Calculated properties

According to ωB97M-V//ωB97X-D3(BJ), the polar dissociation of an isolated Ni(CO)(N$_2$) molecule to Ni(CO)⁻ and N$_2$⁺ by electron impact (remark: not checked against measurements; unsure, as CCSD(T) disagrees) has a thermodynamic threshold (T = 0 K) of 16.60 eV.
According to r2SCAN+rVV10, a C atom (in C9H24HfN3; bonded to 3 H and N; one of 3 alike) of the adsorbed product of the step Hf(NEtMe)4 → Hf(NEtMe)3* + NEtMe* on bare monoclinic ZrO2(-111) (coverage 0.75 per nm²) (remark: the product may have lower forms) has a minimum bond distance r$_{min}$(C–H) of 1.09 Å, a longest C–H bond of 1.10 Å, a d_C-N of 1.46 Å and a height relative to the topmost heavy atom of the surface before adsorption of 1.9 Å.